First-principles data

Q: What does DFT (r2SCAN) give for an Ir-on-Hf substitution in Th3P4-type trihafnium tetranitride (1 in 12)?
A: The a is 6.738 angstrom, the avg. dopant–NN distance (8 neighbors) is 2.310 angstrom and the change in cell volume per atom is 1.377 %.

Task: estimate the PET-OMAD-S (machine-learned potential) result for the (100) surface of CaRuSn (P4/nmm) (13.5 Å film).
Answer: specific surface energy 1.20 J m-2